First-principles data

* C10H16CoN2O4S4 [P21/c]: HSE06 theoretical Eg 3.75 eV
* Sr6SnSi2 [Immm]: r2SCAN number of electrons outside the atoms per formula unit 0.78